Within r2SCAN+rVV10, the band of the O-H stretch of weakly hydrogen-bonded OH bonded to Si (the higher in wavenumber of 2 such; one mode per cell) at the reacting site before the step O-SiMe3* + AlMe2(OiPr) → O-AlMe(OiPr)* + SiMe4 (earlier: SiMe3(NMe2) binds at O-H and loses NMe2 as HNMe2) on alpha-cristobalite SiO$_{2}$ (101) surface carrying 4.9 × 10¹⁴ single silanols/cm² (1.6 nm² cell) is found to have a mean bond distance of the stretching bonds of 0.964 Å, a Cartesian force constant of the bonded pair projected onto the bond axis of 48.9 eV/Å² and a hydrogen-bonding distance r(H···O) of 2.42 Å.